Simulation summary

With PBEsol, we obtain for the (110) face of Ti₅Ru₃ (space group P4/mmm) (4.3 Å thick film) a surface energy of 2.42 J/m2.